Compound; Space group; Functional; Result
CaHgO2(01-12) slab; R-3m; DFT (r2SCAN); "semilocal electron affinity 2.75 eV; semilocal ionisation energy 5.57 eV"
AgAlS4Sn; P4122; hybrid DFT (HSE06); "calculated least direct gap 1.84 eV; calculated band gap with spin-orbit coupling 1.81 eV"
Sc5Se7; P-1; r²SCAN+rVV10, Reuss's bound at 300 K; Reuss bulk modulus at 300 K by r2SCAN 57.4 GPa
Hf5NSi3; P63/mcm; DFT (r2SCAN); volume 16.1 Å³/atom